wurtzite GaN, Na_Ga, charge -2, C3v symmetry, local vibrational mode: the 7th highest of 7, mainly a stretch of N-Na, in a phonon gap | r2SCAN meta-GGA (remark: its lab check passed, but had no case like this) | ω_harm 496 cm-1 | harmonic wavenumber after ¹⁴N → ¹⁵N isotope substitution at an N site 2.20 Å from the defect Na atom 485 cm-1
reaction of F⁻ with SiF3-CH2F in water that breaks the Si-C bond (cluster model of an as-made or post-plasma low-k film), associative attack at 1 molar etchant, with 3 more water molecules included explicitly | PBE0-D3(BJ)/SMD//B3LYP-D4 (remark: this method missed its lab check; the change with temperature is unreliable) | log10(k_Eyring/s⁻¹) per bond at 80 °C with 1 mol/L etchant -4.6
Ga-Zn-O in the amorphous phase (Ga:Zn at. ratio 1:1), O atom (bonded to 2 Ga and 1 Zn; 2.70 Å from the defect) at an O vacancy with one H 3.9 Å away (charge -1; as H on metal; the missing O was bonded to 3 Ga; the metals nearest to the vacant site are Ga at 1.3 Å, Ga at 1.5 Å, Zn at 1.8 Å, Zn at 3.2 Å and Zn at 3.3 Å) | r2SCAN meta-GGA (remark: such values missed their lab check; a learned potential made the glass; metals trap two of the electrons) | ¹⁷O quadrupole coupling constant (C_Q) 2.87 MHz | electric-field-gradient (EFG) asymmetry η 0.54
shorted metal-ferroelectric-metal structure of Pca2_1 Hf0.5Zr0.5O2(001) with Ti-terminated TiN(111) as top and bottom electrodes, cation-ordered monodomain film of 8 cation layers, rocksalt TiN electrodes strained to the film lattice, sharp interfaces, P relative to cubic fluorite | RPBE on r²SCAN+rVV10 geometries (remark: the same calculation in HSE06 missed its lab check; the film became distorted at an interface) | Schottky barrier for electrons ΦBn (P toward the contact) 0.32 eV
transition state of the gas-phase silylation Ni(tmeda)Cl2 + SiHCl3 → Ni(SiCl3)(tmeda)Cl + HCl, triplet path; tmeda: tetramethylethylenediamine | ωB97X-V | magnitude of ν_imag 252 cm-1 | length of the additional Ni-H bond between the two reactants 1.90 Å | Ni-H Mayer bond order (extra bond between the reactants) 0.14 | Hirshfeld group charge Q of the atoms originating from the first reactant 0.20 e | excess of spin-up over spin-down electrons on the first reactant's atoms 1.88
substitutional indium on an ruthenium site in a-Ru72B28, arithmetic mean over sites | r2SCAN meta-GGA (remark: not checked against measurements; a learned potential made the glass; only 1 site gave a value; sites were chosen for an easy hop of the host's atom) | Em into a neighbouring V_Ru 0.35 eV
N-substituted o-Hf0.5Zr0.5O2 (Pca2₁, polar) with N on 3.12% of anion sites and compensating vacancies on 1.56% of O sites, (111) film, 0% biaxial strain, one Hf16Zr16O61N2 SQS | r²SCAN+rVV10 | mass per unit volume 8.200 g/cm^3 | effective polar optical phonon frequency 311 cm-1
Pb2ZrTiO6 (R3m), Er-on-Pb substitution, on the 3a site with 9 O neighbours at a mean 2.77 Å | DD-RSH-CAM (remark: a further charge may be stable; this method missed its lab check) | maximum stable charge state 1 e | q_min (lowest stable charge state) 0.00 e
H loss from adsorbed CH4 to give CH3* and H* on the Al/Co termination of CoAl(110) after preadsorption of 6.6 Al(CH3)/nm², cell cross-section 0.91 nm^2 | RPBE//rev-vdW-DF2 (remark: the barrier may be too high, as the path starts above the reactants' lowest state) | forward activation barrier from the adsorbed reactant 2.11 eV | TS energy vs. gas-phase reactant 2.15 eV | coverage-induced shift of the transition-state energy from its clean-surface value, both relative to the gas phase 1.17 eV
thermal ALD of TiN on N/Ti-terminated TiN(100) from Ti(C6H6)2, then H2, then NH3, doses: 10 Pa for 2 s then 100 Pa for 10 s then 100 Pa for 10 s, with 5 s purges | a mean-field microkinetic model on optB88-vdW//rev-vdW-DF2 (worse than guessing on published processes) (remark: this model missed its lab check; the model lacks some of a nitride's states, so a lack of growth may be false; growth from the precursor alone may be false; the model has no sink for the precursor's carbon, so any that stays limits growth; self-limited growth) | net growth per cycle of nitrogen at a deposition temperature of 300 °C 1.1 atoms/nm² | net growth per cycle of titanium at a deposition temperature of 300 °C 1.1 atoms/nm² | net growth per cycle of nitrogen at a deposition temperature of 400 °C 0.83 atoms/nm² | net growth per cycle of titanium at a deposition temperature of 400 °C 0.83 atoms/nm²
Y-doped wurtzite AlN with Y on 25% of cation sites, filling adjacent (0001) planes one after another, zero stress, Al36Y12N48 supercell, homogeneous polarization switching via the layered hexagonal phase | r²SCAN+rVV10 | cell volume per cation at the saddle point 23.77 Å3 | transition-state c/a ratio 1.189 | calculated Eg (at the transition state) 1.83 eV
hydroxylated bixbyite In2O3(111), with 3.4 bridging OH per nm², O atom (bonded to C, and to In of the surface) of intact adsorbed HCOOH, coverage 0.56 per nm² | HSE06 ΔSCF on r²SCAN+rVV10 geometries (remark: not checked against measurements; at best metastable, as a reacted form is lower) | O 1s core-level shift (CLS) from the line of O bound to C in gas-phase HCOOH -3.84 eV